Task: estimate the r2SCAN with HSE06 band edges result for a V_Na center in ordered K1.25Na0.75MoO4 (#1) (Wyck. 1a, frac. coords. 0.34 0.67 0.68).
Answer: acceptor ionization energy (0/-) 1.77 eV and transition level ε(0/-) measured down from the CBM 4.11 eV

Task: estimate the r2SCAN+rVV10 with HSE06 band edges result for a Si_Al center in ordered CuAlTe1.5S0.5 (#5).
Answer: transition level ε(+/0) measured from the VBM 1.38 eV, donor ionization energy (+/0) 0.68 eV, acceptor ionization energy (0/-) 1.49 eV and transition level ε(0/-) measured down from the CBM 0.57 eV

Task: estimate the HSE06 result for a V_Zn center in Ba2ZnSb2 (#72).
Answer: acceptor ionization energy (0/-) 0.02 eV, transition level ε(0/-) measured down from the CBM 0.78 eV, transition level ε(-/2-) measured from the VBM 0.07 eV and transition level ε(-/2-) measured down from the CBM 0.72 eV

Task: estimate the r2SCAN+rVV10 with HSE06 band edges result for F on O's site in Sr3SiO (Pnma).
Answer: transition level ε(+/0) measured from the VBM 0.70 eV and donor ionization energy (+/0) 0.01 eV

Task: estimate the HSE06 result for a nearest-neighbor S_O–V_Hf pair in monoclinic hafnium dioxide (#14) (remark: S_O–v_Hf(0) can rearrange into a lower defect; S_O–v_Hf can rearrange into a lower defect).
Answer: transition level ε(0/2-) measured from the VBM 3.32 eV and transition level ε(0/2-) measured down from the CBM 2.37 eV

Q: What does HSE06 give for a Ba_Cs center in Cs2UO2(P2O7) (#59) (on the 4e position, fractional coordinates 0.25, 0.07, 0.48) (remark: further charges may be stable)?
A: The transition level ε(+/0) measured from the VBM is 3.32 eV and the donor ionization energy (+/0) is 1.03 eV.

Task: estimate the HSE06 result for a Sr_Ag center in AgAlGe2O6 (#15) (remark: further charges may be stable).
Answer: transition level ε(+/-) measured from the VBM 3.11 eV and transition level ε(+/-) measured down from the CBM 0.13 eV

Task: estimate the HSE06 result for a Mg_Cu center in ordered CuAlTe0.5Se1.5 (#5) (remark: further charges may be stable).
Answer: transition level ε(+/-) measured from the VBM 1.99 eV and transition level ε(+/-) measured down from the CBM 0.10 eV

Q: What does HSE06 give for a Nb_Ti center in Y4Ti3GeO14 (#166)?
A: The transition level ε(+/0) measured from the VBM is 3.67 eV, the donor ionization energy (+/0) is 0.83 eV, the acceptor ionization energy (0/-) is 4.00 eV and the transition level ε(0/-) measured down from the CBM is 0.49 eV.

Q: What does r2SCAN+rVV10 with HSE06 band edges give for a Pd_Mo center in 2H-molybdenum(IV) sulfide?
A: The transition level ε(+/0) measured from the VBM is 0.11 eV, the donor ionization energy (+/0) is 1.36 eV, the acceptor ionization energy (0/-) is 0.68 eV, the transition level ε(0/-) measured down from the CBM is 0.80 eV, the transition level ε(-/2-) measured from the VBM is 1.31 eV and the transition level ε(-/2-) measured down from the CBM is 0.16 eV.

Q: What does HSE06 give for a Ca_La center in hexagonal lanthanum(III) oxide (remark: further charges may be stable)?
A: The transition level ε(+/-) measured from the VBM is 1.24 eV and the transition level ε(+/-) measured down from the CBM is 4.04 eV.

Task: estimate the HSE06 result for a H_i center in ilmenite-type magnesium metatitanate.
Answer: transition level ε(+/0) measured from the VBM 4.28 eV, donor ionization energy (+/0) 1.03 eV, acceptor ionization energy (0/-) 4.50 eV and transition level ε(0/-) measured down from the CBM 0.81 eV

Q: What does DD-RSH-CAM give for a V_Se center in ordered BaSe0.8S0.2 (#71) (Wyckoff position 4j (0.5, 0, 0.3)) (remark: further charges may be stable)?
A: The transition level ε(2+/+) measured from the VBM is 2.16 eV, the transition level ε(2+/+) measured down from the CBM is 1.33 eV, the transition level ε(+/0) measured from the VBM is 3.24 eV and the donor ionization energy (+/0) is 0.25 eV.

Task: estimate the r2SCAN with HSE06 band edges result for a C_O center in β-beryllia.
Answer: transition level ε(+/0) measured from the VBM 2.79 eV, donor ionization energy (+/0) 6.35 eV, acceptor ionization energy (0/-) 4.37 eV, transition level ε(0/-) measured down from the CBM 4.77 eV, transition level ε(-/2-) measured from the VBM 5.04 eV and transition level ε(-/2-) measured down from the CBM 4.10 eV

Q: What does HSE06 give for a N_Te center in Ag2CdSiTeSe3 (#8)?
A: The acceptor ionization energy (0/-) is 0.10 eV and the transition level ε(0/-) measured down from the CBM is 1.11 eV.

Task: estimate the HSE06 result for a V_Se center in ordered BaSe0.25S0.75 (#65) (remark: further charges may be stable).
Answer: transition level ε(2+/+) measured from the VBM 1.76 eV, transition level ε(2+/+) measured down from the CBM 1.23 eV, transition level ε(+/0) measured from the VBM 2.90 eV and donor ionization energy (+/0) 0.09 eV